DFT results

crystal & space group & method & energy spacing of the two uppermost valence bands [eV] \\
\hline
C12H11ClN2O & P21 & r2SCAN+rVV10 & 0.01 \\